DFT results

We ran LAK on r2SCAN geometries on an O atom (of a hydroxyl; neighbours Ga at 1.88 Å (which has 4 O), Ga at 1.99 Å (5 O); H at 0.983 Å; 0.98 Å from the defect) at interstitial H (charge +1; as a hydroxyl; nearest metals Ga at 2.4 Å, Ga at 2.5 Å, Ga at 2.7 Å, Ga at 3.1 Å and Ga at 3.3 Å) in amorphous Ga2O3 (remark: such values missed their lab check; a learned potential made the glass; includes a lasting rearrangement of the glass; the sign means little, as η is near 1) and found that its ¹⁷O quadrupolar coupling constant C_Q is 6.11 MHz and its ηQ is 0.94.
When a substitutional vanadium impurity at the hafnium site in monoclinic HfO2 (net spin 1 μB at charge +2 and 0 μB at charge +1) is calculated with DD-r2SCAN (remark: the same atoms are lower as another defect; the host also self-traps holes; such values missed their lab check), the E_opt (vertical), hole photoionization to the valence band from charge +2 is 2.15 eV.
We ran DFT (PBEsol) on Zn on Ru's site in B2 RuAl (Pm-3m) (remark: not checked against measurements) and found that its relaxation volume is 1.6 Å^3, its rate of change of formation energy with (001) in-plane biaxial tensile strain is -24 meV/% and its ∂E_form/∂ε for [100] uniaxial loading with free lateral relaxation, tensile strain positive is -8 meV/%.
When gaseous PhMe (10 Pa in 100 Pa of N2) is calculated with unimolecular rate theory on ωB97M(2)//PBE0-D3(BJ) (remark: the same calculation in ωB97M-V missed its lab check on main-group rates; faster routes may be missing), the upper bound on the total one-step unimolecular decomposition rate constant, as log10(k/s⁻¹), at 100 °C is -37.2, the upper bound on the total one-step unimolecular decomposition rate constant, as log10(k/s⁻¹), at 200 °C is -25.9, the upper bound on the total one-step unimolecular decomposition rate constant, as log10(k/s⁻¹), at 300 °C is -18.5, the upper bound on the total one-step unimolecular decomposition rate constant, as log10(k/s⁻¹), at 400 °C is -13.3 and the minimum possible temperature for the overall single-step unimolecular decomposition rate to reach 0.01 s⁻¹ is 800 °C.
We ran HSE06-D3//r2SCAN+rVV10 on HfCp(NMe2)3 adsorbed on bare monoclinic ZrO2(-111) (coverage 0.75 per nm², intact) (remark: not checked against measurements) and found that its E_slab+ads − E_slab − E_ads,free is -2.97 eV.
We ran transition-state theory on ωB97M-V//r2SCAN+rVV10 on the reaction PH3 → PH2* + H* (with the H going to the surface's N, opening one of the surface's Si-N bonds) on a-Si3N4 with 4.3 NH2/nm² and 4.3 NH/nm² (1.16 nm² cell, gas at 10 Pa) (remark: r2SCAN+rVV10 missed its lab check on sticking probabilities; an unconfirmed saddle; its edge-sharing tetrahedra may be unusually reactive; one patch of a glass that a learned potential made; the saddle may be that of another motion; the slab has a lower form; with estimated vibrations) and found that its Arrhenius activation energy of the reaction from the adsorbed state at 250 °C is 1.10 eV, its log10 of the first-order rate constant for reaction of the adsorbed species, in s⁻¹, at 250 °C is 0.3, its log10 of the reverse rate constant in s⁻¹ at 250 °C is 5.8 and its log10(forward TOF / s⁻¹) at 250 °C, without the back reaction is -7.6.
When an In atom (bonded to 5 O at 2.05 to 2.26 Å) in amorphous InGaZnO_x (In/Ga/Zn molar ratio 2/1/2) (defect-free, quenched sample 1) is calculated with HSE06 on r2SCAN geometries (remark: such values missed their lab check, which had only other elements; a learned potential made the glass), the C_Q(¹¹⁵In) is -272 MHz.
We ran r2SCAN meta-GGA on Au on Si's site in Si2ON2 (Cmc21) and found that its minimum Au–N interatomic distance in charge state -2 is 2.00 Å, its Au dopant offset from the lattice site at q = -2 is 0.66 Å, its minimum Au–O interatomic distance in charge state -3 is 2.03 Å, its Au dopant offset from the lattice site at q = -3 is 0.91 Å, its minimum Au–Si interatomic distance in charge state -5 is 2.21 Å and its Au dopant offset from the lattice site at q = -5 is 1.07 Å.
When the protolytic equilibrium [Mn(OH)2(H2O)3] ⇌ H⁺ + [Mn(OH)3(H2O)]⁻ + H2O in aqueous medium is calculated with ωB97M-V/C-PCM//B3LYP-D4 with no outer waters and a literature proton hydration energy (remark: the same calculation in ωB97M-V/SMD missed its lab check), the acidity constant pK_a at 25 °C is 13.3.
We ran DFT (PBEsol) on wurtzite GaN with Zn on 16.7% of the cation sites and Si on 16.7% of the cation sites (stress-free, one quasi-random Ga32Zn8Si8N48 cell) (remark: not checked against measurements) and found that its clamped static relative permittivity perpendicular to the c axis is 10.56 and its κ33 (static, fixed strain) is 11.59.
We ran r2SCAN with semicore states on an O atom (bonded to 3 In and 1 Ga at 1.95 to 2.42 Å) in amorphous InGaZnO_x (In/Ga/Zn molar ratio 10/1/1) (defect-free, quenched sample 2) (remark: such values missed their lab check; a learned potential made the glass) and found that its ¹⁷O quadrupolar coupling constant C_Q is -1.94 MHz.
When bis(tert-butylimido)bis(dimethylamido)molybdenum adsorbed on a full inhibitor layer of (dimethylamino)trimethylsilane (bound by SiMe3(NMe2) → SiC5H14N* + ½ H2; 2.0 per nm²), less one molecule per cell, on bare Mo(110) slab (1.54 nm² cell) is calculated with transition-state theory on rev-vdW-DF2//r2SCAN+rVV10 (remark: not checked against measurements; with estimated vibrations), the kB T² d ln k_des/dT for molecular desorption at 250 °C is 2.88 eV, the decadic logarithm of the molecular desorption rate constant in s⁻¹ at 150 °C is -11.0, the decadic logarithm of the molecular desorption rate constant in s⁻¹ at 250 °C is -4.5 and the decadic logarithm of the molecular desorption rate constant in s⁻¹ at 350 °C is 0.0.